| Compound | Symmetry | Case | Functional | Remark | Result | lab value |
|---|---|---|---|---|---|---|
| MnCoGe | Pnma, #62 | at 300 K | r²SCAN | metallic, and in good metals electrons carry most of the heat; the lattice part leaves out scattering by electrons, so may be too high | electronic thermal conductivity by Wiedemann Franz at 300 K (PBEsol) 22 W/(m K); lattice thermal conductivity 5.8 W/(m K); isotopically pure lattice thermal conductivity 5.8 W/(m K); lattice thermal conductivity in 100 nm grains 4.2 W/(m K); lattice thermal diffusivity 2.0 mm²/s; isochoric heat capacity 2.94 MJ/(m³ K); heat capacity weighted anharmonic linewidth percent of frequency 1.2 | - |
| hexagonal close-packed Ni | - | at 300 K | r²SCAN | metallic, and in good metals electrons carry most of the heat; the lattice part leaves out scattering by electrons, so may be too high | electronic thermal conductivity by Wiedemann Franz at 300 K (PBEsol) 310 W/(m K); lattice thermal conductivity (a) 23 W/(m K); lattice thermal conductivity (b) 23 W/(m K); lattice thermal conductivity (c) 16 W/(m K) | Ni (Fm-3m): thermal conductivity = 91 W/(m K) (300 K, 99.8% pure); Ni (fcc, Fm-3m): thermal conductivity = 0.91 W/(cm K) (300 K) |
| C15 NbCr2 | Fd-3m, #227 | at 300 K | r²SCAN | metallic, and in good metals electrons carry most of the heat; the lattice part leaves out scattering by electrons, so may be too high | electronic thermal conductivity by Wiedemann Franz at 300 K 13 W/(m K); lattice thermal conductivity 41 W/(m K); isotopically pure lattice thermal conductivity 42 W/(m K); lattice thermal conductivity in 100 nm grains 23 W/(m K); lattice thermal diffusivity 15 mm²/s; isochoric heat capacity 2.74 MJ/(m³ K); heat capacity weighted anharmonic linewidth percent of frequency 0.23 | - |
| ZrAl3-type Pd3In | - | at 300 K | r²SCAN | metallic, and in good metals electrons carry most of the heat; the lattice part leaves out scattering by electrons, so may be too high | electronic thermal conductivity by Wiedemann Franz at 300 K 85 W/(m K); lattice thermal conductivity 5.5 W/(m K); isotopically pure lattice thermal conductivity 5.6 W/(m K); lattice thermal conductivity in 100 nm grains 4.6 W/(m K); lattice thermal diffusivity 2.2 mm²/s; isochoric heat capacity 2.50 MJ/(m³ K); heat capacity weighted anharmonic linewidth percent of frequency 2.3 | - |
| WRh3 | P6_3/mmc, #194 | at 300 K | r²SCAN | metallic, and in good metals electrons carry most of the heat; the lattice part leaves out scattering by electrons, so may be too high | electronic thermal conductivity by Wiedemann Franz at 300 K 34 W/(m K); lattice thermal conductivity 15 W/(m K); isotopically pure lattice thermal conductivity 15 W/(m K); lattice thermal conductivity in 100 nm grains 11 W/(m K); lattice thermal diffusivity 5.3 mm²/s; isochoric heat capacity 2.78 MJ/(m³ K); heat capacity weighted anharmonic linewidth percent of frequency 0.53 | - |
| α-Ti3SiC2 | - | at 300 K | r²SCAN | metallic, and in good metals electrons carry most of the heat; the lattice part leaves out scattering by electrons, so may be too high | electronic thermal conductivity by Wiedemann Franz at 300 K 39 W/(m K); lattice thermal conductivity 19 W/(m K); isotopically pure lattice thermal conductivity 20 W/(m K); lattice thermal conductivity in 100 nm grains 10 W/(m K); lattice thermal diffusivity 7.6 mm²/s; isochoric heat capacity 2.55 MJ/(m³ K); heat capacity weighted anharmonic linewidth percent of frequency 1.3 | thermal conductivity = 43 W/(m K) (312 MAX phase, ceramic, 298 K) |
| TiAl3 | I4/mmm | at 300 K | r²SCAN | metallic, and in good metals electrons carry most of the heat; the lattice part leaves out scattering by electrons, so may be too high | electronic thermal conductivity by Wiedemann Franz at 300 K 53 W/(m K); lattice thermal conductivity 27 W/(m K); isotopically pure lattice thermal conductivity 29 W/(m K); lattice thermal conductivity in 100 nm grains 19 W/(m K); lattice thermal diffusivity 12 mm²/s; isochoric heat capacity 2.31 MJ/(m³ K); heat capacity weighted anharmonic linewidth percent of frequency 0.40 | - |
| 1T-ZrTe2 | P-3m1, #164 | at 300 K | r2SCAN+rVV10 | metallic, and in good metals electrons carry most of the heat; the lattice part leaves out scattering by electrons, so may be too high | electronic thermal conductivity by Wiedemann Franz at 300 K (PBEsol + spin-orbit coupling) 13 W/(m K); lattice thermal conductivity (a) 8.9 W/(m K); lattice thermal conductivity (b) 8.9 W/(m K); lattice thermal conductivity (c) 1.6 W/(m K) | - |
| Pt2Al3 | P-3m1 | at 300 K | r²SCAN | metallic, and in good metals electrons carry most of the heat; the lattice part leaves out scattering by electrons, so may be too high | electronic thermal conductivity by Wiedemann Franz at 300 K 120 W/(m K); lattice thermal conductivity (a) 9.0 W/(m K); lattice thermal conductivity (b) 9.0 W/(m K); lattice thermal conductivity (c) 10 W/(m K) | - |
| Ni2In3 | P-3m1 | at 300 K | r²SCAN | metallic, and in good metals electrons carry most of the heat; the lattice part leaves out scattering by electrons, so may be too high | electronic thermal conductivity by Wiedemann Franz at 300 K 100 W/(m K); lattice thermal conductivity (a) 2.9 W/(m K); lattice thermal conductivity (b) 2.9 W/(m K); lattice thermal conductivity (c) 4.2 W/(m K) | - |
| Ni2GeSi | P2_1/m, #11 | at 300 K | r²SCAN | metallic, and in good metals electrons carry most of the heat; the lattice part leaves out scattering by electrons, so may be too high | electronic thermal conductivity by Wiedemann Franz at 300 K 70 W/(m K); lattice thermal conductivity 7.4 W/(m K); isotopically pure lattice thermal conductivity 7.6 W/(m K); lattice thermal conductivity in 100 nm grains 5.1 W/(m K); lattice thermal diffusivity 2.5 mm²/s; isochoric heat capacity 2.96 MJ/(m³ K); heat capacity weighted anharmonic linewidth percent of frequency 1.2 | - |
| RhSn2 | I4/mcm, #140 | at 300 K | r²SCAN | metallic, and in good metals electrons carry most of the heat; the lattice part leaves out scattering by electrons, so may be too high | electronic thermal conductivity by Wiedemann Franz at 300 K 39 W/(m K); lattice thermal conductivity within one 100 nm grain (a) 1.9 W/(m K); lattice thermal conductivity within one 100 nm grain (b) 1.9 W/(m K); lattice thermal conductivity within one 100 nm grain (c) 2.0 W/(m K) | - |
| Zr3Al4C6 | R-3m, #166 | at 300 K | r²SCAN | metallic, and in good metals electrons carry most of the heat; the lattice part leaves out scattering by electrons, so may be too high | electronic thermal conductivity by Wiedemann Franz at 300 K 20 W/(m K); lattice thermal conductivity 23 W/(m K); isotopically pure lattice thermal conductivity 25 W/(m K); lattice thermal conductivity in 100 nm grains 15 W/(m K); lattice thermal diffusivity 9.7 mm²/s; isochoric heat capacity 2.40 MJ/(m³ K); heat capacity weighted anharmonic linewidth percent of frequency 0.68 | - |
| ε-Ti2N | - | at 300 K | r²SCAN | metallic, and in good metals electrons carry most of the heat; the lattice part leaves out scattering by electrons, so may be too high | electronic thermal conductivity by Wiedemann Franz at 300 K 32 W/(m K); lattice thermal conductivity (a) 48 W/(m K); lattice thermal conductivity (b) 48 W/(m K); lattice thermal conductivity (c) 61 W/(m K) | - |
| Ti2Cu | I4/mmm, #139 | at 300 K | r²SCAN | metallic, and in good metals electrons carry most of the heat; the lattice part leaves out scattering by electrons, so may be too high | electronic thermal conductivity by Wiedemann Franz at 300 K 28 W/(m K); lattice thermal conductivity (a) 8.4 W/(m K); lattice thermal conductivity (b) 8.4 W/(m K); lattice thermal conductivity (c) 6.8 W/(m K) | - |
| Mo3B2 | P4/mbm, #127 | at 300 K | r²SCAN | metallic, and in good metals electrons carry most of the heat; the lattice part leaves out scattering by electrons, so may be too high | electronic thermal conductivity by Wiedemann Franz at 300 K 34 W/(m K); lattice thermal conductivity 32 W/(m K); isotopically pure lattice thermal conductivity 76 W/(m K); lattice thermal conductivity in 100 nm grains 17 W/(m K); lattice thermal diffusivity 11 mm²/s; isochoric heat capacity 2.90 MJ/(m³ K); heat capacity weighted anharmonic linewidth percent of frequency 0.14 | - |
| Ti3Al | P63/mmc | at 300 K | r²SCAN | metallic, and in good metals electrons carry most of the heat; the lattice part leaves out scattering by electrons, so may be too high | electronic thermal conductivity by Wiedemann Franz at 300 K 14 W/(m K); lattice thermal conductivity (a) 14 W/(m K); lattice thermal conductivity (b) 14 W/(m K); lattice thermal conductivity (c) 23 W/(m K) | - |
| Ti2S | Pnnm, #58 | at 300 K | r²SCAN | metallic, and in good metals electrons carry most of the heat; the lattice part leaves out scattering by electrons, so may be too high | electronic thermal conductivity by Wiedemann Franz at 300 K (PBEsol) 8.7 W/(m K); lattice thermal conductivity (a) 8.0 W/(m K); lattice thermal conductivity (b) 7.3 W/(m K); lattice thermal conductivity (c) 18 W/(m K) | - |
| Nb3Si2 | P4/mbm, #127 | at 300 K | r²SCAN | metallic, and in good metals electrons carry most of the heat; the lattice part leaves out scattering by electrons, so may be too high | electronic thermal conductivity by Wiedemann Franz at 300 K 16 W/(m K); lattice thermal conductivity (a) 18 W/(m K); lattice thermal conductivity (b) 18 W/(m K); lattice thermal conductivity (c) 25 W/(m K) | - |
| Ti7TaC8 | Fm-3m, #225 | at 300 K | r²SCAN | metallic, and in good metals electrons carry most of the heat; the lattice part leaves out scattering by electrons, so may be too high | electronic thermal conductivity by Wiedemann Franz at 300 K 55 W/(m K); lattice thermal conductivity 26 W/(m K); isotopically pure lattice thermal conductivity 27 W/(m K); lattice thermal conductivity in 100 nm grains 13 W/(m K); lattice thermal diffusivity 9.3 mm²/s; isochoric heat capacity 2.78 MJ/(m³ K); heat capacity weighted anharmonic linewidth percent of frequency 0.52 | - |
| TaW | Fd-3m, #227 | at 300 K | r²SCAN | metallic, and in good metals electrons carry most of the heat; the lattice part leaves out scattering by electrons, so may be too high | electronic thermal conductivity by Wiedemann Franz at 300 K 100 W/(m K); lattice thermal conductivity 98 W/(m K); isotopically pure lattice thermal conductivity 110 W/(m K); lattice thermal conductivity in 100 nm grains 41 W/(m K); lattice thermal diffusivity 41 mm²/s; isochoric heat capacity 2.36 MJ/(m³ K); heat capacity weighted anharmonic linewidth percent of frequency 0.10 | - |
| super-Cmcm InSb | - | at 300 K | r2SCAN+rVV10 | metallic, and in good metals electrons carry most of the heat; the lattice part leaves out scattering by electrons, so may be too high | electronic thermal conductivity by Wiedemann Franz at 300 K (r2SCAN) 26 W/(m K); lattice thermal conductivity 1.8 W/(m K); isotopically pure lattice thermal conductivity 1.8 W/(m K); lattice thermal conductivity in 100 nm grains 1.5 W/(m K); lattice thermal diffusivity 1.2 mm²/s; isochoric heat capacity 1.46 MJ/(m³ K); heat capacity weighted anharmonic linewidth percent of frequency 6.4 | InSb (F-43m): thermal conductivity = 0.165 W/(cm K) (298 K) |
| NiGe2 | Cmce | at 300 K | r²SCAN | metallic, and in good metals electrons carry most of the heat; the lattice part leaves out scattering by electrons, so may be too high | electronic thermal conductivity by Wiedemann Franz at 300 K 43 W/(m K); lattice thermal conductivity 3.4 W/(m K); isotopically pure lattice thermal conductivity 3.5 W/(m K); lattice thermal conductivity in 100 nm grains 2.6 W/(m K); lattice thermal diffusivity 1.3 mm²/s; isochoric heat capacity 2.65 MJ/(m³ K); heat capacity weighted anharmonic linewidth percent of frequency 2.5 | - |
| Cu2Sb-type MnAlGe | P4/nmm | at 300 K | r²SCAN | metallic, and in good metals electrons carry most of the heat; the lattice part leaves out scattering by electrons, so may be too high | electronic thermal conductivity by Wiedemann Franz at 300 K (PBEsol) 17 W/(m K); lattice thermal conductivity 11 W/(m K); isotopically pure lattice thermal conductivity 11 W/(m K); lattice thermal conductivity in 100 nm grains 6.7 W/(m K); lattice thermal diffusivity 4.3 mm²/s; isochoric heat capacity 2.53 MJ/(m³ K); heat capacity weighted anharmonic linewidth percent of frequency 1.0 | - |
| C54 TiGe2 | - | at 300 K | r²SCAN | metallic, and in good metals electrons carry most of the heat; the lattice part leaves out scattering by electrons, so may be too high | electronic thermal conductivity by Wiedemann Franz at 300 K 52 W/(m K); lattice thermal conductivity (a) 7.3 W/(m K); lattice thermal conductivity (b) 7.1 W/(m K); lattice thermal conductivity (c) 14 W/(m K) | - |
| tetragonal MoB | - | at 300 K | r²SCAN | metallic, and in good metals electrons carry most of the heat; the lattice part leaves out scattering by electrons, so may be too high | electronic thermal conductivity by Wiedemann Franz at 300 K 55 W/(m K); lattice thermal conductivity 42 W/(m K); isotopically pure lattice thermal conductivity 75 W/(m K); lattice thermal conductivity in 100 nm grains 20 W/(m K); lattice thermal diffusivity 14 mm²/s; isochoric heat capacity 2.96 MJ/(m³ K); heat capacity weighted anharmonic linewidth percent of frequency 0.26 | - |
| Zr5Te4 | I4/m, #87 | at 300 K | r²SCAN | metallic, and in good metals electrons carry most of the heat; the lattice part leaves out scattering by electrons, so may be too high | electronic thermal conductivity by Wiedemann Franz at 300 K 8.9 W/(m K); lattice thermal conductivity 5.0 W/(m K); isotopically pure lattice thermal conductivity 5.1 W/(m K); lattice thermal conductivity in 100 nm grains 3.1 W/(m K); lattice thermal diffusivity 3.2 mm²/s; isochoric heat capacity 1.56 MJ/(m³ K); heat capacity weighted anharmonic linewidth percent of frequency 0.67 | - |
| V2C | P-3m1, #164 | at 300 K | r²SCAN | metallic, and in good metals electrons carry most of the heat; the lattice part leaves out scattering by electrons, so may be too high | electronic thermal conductivity by Wiedemann Franz at 300 K 30 W/(m K); lattice thermal conductivity (a) 190 W/(m K); lattice thermal conductivity (b) 190 W/(m K); lattice thermal conductivity (c) 58 W/(m K) | - |
| Ni4B3 | C2/c | at 300 K | r²SCAN | metallic, and in good metals electrons carry most of the heat; the lattice part leaves out scattering by electrons, so may be too high | electronic thermal conductivity by Wiedemann Franz at 300 K (PBEsol) 22 W/(m K); lattice thermal conductivity (a) 8.2 W/(m K); lattice thermal conductivity (b) 6.2 W/(m K); lattice thermal conductivity (c) 5.5 W/(m K) | - |
| NbPd2 | Immm, #71 | at 300 K | r²SCAN | metallic, and in good metals electrons carry most of the heat; the lattice part leaves out scattering by electrons, so may be too high | electronic thermal conductivity by Wiedemann Franz at 300 K 59 W/(m K); lattice thermal conductivity 13 W/(m K); isotopically pure lattice thermal conductivity 13 W/(m K); lattice thermal conductivity in 100 nm grains 9.9 W/(m K); lattice thermal diffusivity 5.0 mm²/s; isochoric heat capacity 2.54 MJ/(m³ K); heat capacity weighted anharmonic linewidth percent of frequency 0.73 | - |
| tetragonal YSi2 | - | at 300 K | r²SCAN | metallic, and in good metals electrons carry most of the heat; the lattice part leaves out scattering by electrons, so may be too high | electronic thermal conductivity by Wiedemann Franz at 300 K (PBEsol) 27 W/(m K); lattice thermal conductivity (a) 3.5 W/(m K); lattice thermal conductivity (b) 3.5 W/(m K); lattice thermal conductivity (c) 2.0 W/(m K) | - |
| TiGeSi | C2/c, #15 | at 300 K | r²SCAN | metallic, and in good metals electrons carry most of the heat; the lattice part leaves out scattering by electrons, so may be too high | electronic thermal conductivity by Wiedemann Franz at 300 K 55 W/(m K); lattice thermal conductivity (a) 9.8 W/(m K); lattice thermal conductivity (b) 8.7 W/(m K); lattice thermal conductivity (c) 14 W/(m K) | - |